A neutral vacant Ru site in hexagonal WRu<sub>7</sub> (P-6m2, #187) (Ru-rich limit) was studied in r2SCAN, where its ΔE<sub>f</sub> equals 2.87 eV. A neutral vacant Zn site in orthorhombic zinc germanium dinitride (Pna2<sub>1</sub>, #33) (Zn-rich limit) was studied in r2SCAN+rVV10, where its ΔE<sub>f</sub> equals 5.55 eV.